DFT results

We ran LAK on MoN (molybdenum mononitride) [P6₃/mmc] (remark: doubtful: the average over energy may be far from the value at the Fermi level itself, and can even change the other way) and found that its density of states within about 0.4 eV of the Fermi energy is 0.373 states/eV per atom.

When a neutral vacant iridium site in VIr₂Co [P4/mmm] (32-atom cell) is calculated with HISS, the density of states within about 0.4 eV of the Fermi energy is 0.346 states/eV per atom.